Simulation summary

[PBEsol+DMFT] SnTi in I4/mmm, #139: largest lasting moment of a d shell in the paramagnet = 0.259 μB, largest instantaneous moment of a d shell = 1.679 μB, mass enhancement of the quasiparticles = 1.246
[DD-RSH-CAM+SOC] AuRb2F in R-3m, #166: calculated smallest direct gap = 3.800 eV
[MACE-MPA-0 (machine-learned potential)] TiMnGa2 in P4/mmm: highest zone-centre vibration of the computed cell = 271.2 cm⁻¹
[PBEsol] NbTiGe in Pmm2, #25: bulk modulus = 164 GPa
[PET-OMat-S (machine-learned potential)] NiCo3Fe2 in C2/m, #12: volume = 11 Å³ per atom
[PBEsol] Mg3K2GeP4 in C222, #21 (remark: doubtful): mean electronic relative permittivity = 7.065, mean lattice thermal conductivity at 300 K = 1.569 W/(m K), mean lattice thermal conductivity at 300 K with a single isotope of each element = 1.594 W/(m K), long-wavelength refractive index (mean over directions) = 2.658
[PBEsol] BiLa3As2 in Immm, #71: volume = 31 Å³ per atom
[LDA] Pd5Co in P-62m, #189, +2.25% biaxial strain parallel to (10-10), zero out-of-plane strain: net magnetic moment = 0.6 μB per atom
[HSE06] ordered Mg0.5Cd0.5S0.5Se0.5 in P4/mmm, #123: lowest optical phonon at the zone centre (negative if imaginary) = 65.08 cm⁻¹
[optB88-vdW] Nb3Ag2 in I4/mmm: formation energy = 0.1 eV per atom
[r²SCAN] AuNiZn4 in P4/mmm, #123, at the lattice parameters of Pt4NiAu (remark: without LO-TO splitting): highest zone-center phonon frequency = 201 cm⁻¹
[PBEsol] Ir2TaSc in Pm, #6: Poisson's ratio (Hill average) = 0.394, longitudinal speed of sound in a polycrystal = 4.252 km/s, transverse speed of sound in a polycrystal = 1.775 km/s, elastic Debye temperature = 236.8 K